MgCd₂Zn₃O₆ (Pmmm, No. 47) by MACE-MPA-0 (machine-learned potential) -> ΔHf -1.49 eV/atom
Ag₃PtAu₂ (C2, No. 5) by r2SCAN -> ΔHf -0.06 eV/atom
monoclinic InGaO₃ (C2/m, No. 12) by LDA (remark: doubtful: it includes the strain energy of another functional's geometry) -> ΔHf -2.08 eV/atom
MgCdZn₂Te₄ (Cm, No. 8) by PBEsol -> ΔHf -0.49 eV/atom